Simulation summary

| Crystal | Symmetry | System | Theory | Remark | Result |
|---|---|---|---|---|---|
| Mg2CrMoN4 | No. 187 | superlattice, 1/1 stacking | r²SCAN-L | - | volume 9 Å³ per atom |
| CaPb2Te3 | Immm | - | r2SCAN | - | formation energy -1.0 eV per atom |
| ordered Sn0.125Ge0.125Si0.75 | No. 82 | superlattice, 3/3 stacking | PBEsol | - | electron effective mass 0.28 electron masses |
| CrFeGe2 | Fm-3m | - | MACE-MPA-0 (machine-learned potential) | - | formation energy 0.2 eV per atom |
| Sr2Rh | No. 225 | - | HSE06 | doubtful: it includes the strain energy of another functional's geometry | formation energy -0.1 eV per atom |
| HgCdS2 | Cm | - | r2SCAN | - | electron effective mass 0.07 electron masses |
| ordered Cd0.5Hg0.5Se0.5S0.5 | No. 156 | superlattice, 3/3 stacking | r2SCAN | - | density 7.990 g/cm³; mean distance to the nearest neighbour 2.783 Å; lattice constant a 3.958 Å; lattice constant c 19.49 Å; mean distance from Se to its 6 nearest neighbours 2.845 Å; mean distance from S to its 6 nearest neighbours 2.764 Å |
| ordered Mg0.5Zn0.5S0.5Se0.25Te0.25 | No. 25 | superlattice, 1/1 stacking | HSE06 | - | calculated band gap 2.0 eV |
| Heusler NbCo2Ga | - | - | PBEsol+DMFT | - | largest lasting moment of a d shell in the paramagnet 0.540 μB; largest instantaneous moment of a d shell 1.694 μB; mass enhancement of the quasiparticles 1.976 |
| Ni2CuAuSn8 | No. 123 | superlattice, 2/2 stacking | r2SCAN | - | density 8.375 g/cm³; mean distance to the nearest neighbour 2.745 Å; lattice constant a 4.490 Å; lattice constant c 26.11 Å; mean distance from Au to its 8 nearest neighbours 2.879 Å; mean distance from Cu to its 8 nearest neighbours 2.767 Å |
| CrIr3 | No. 221 | - | PBEsol | - | density of states within about 0.4 eV of the Fermi level 0.757 states/eV per atom; spin polarisation near the Fermi level 35.80 %; largest spin moment on one atom 1.566 μB; magnetocrystalline anisotropy (positive for an easy axis) 0.000 meV/atom; magnetocrystalline anisotropy per volume (positive for an easy axis) 0.000 MJ/m³; orbital moment of the most magnetic element 0.046 μB |
| Zr2Ta2FeCo | P4212 | 1 + 1 superlattice | EAM (force field) | - | bulk modulus 154 GPa |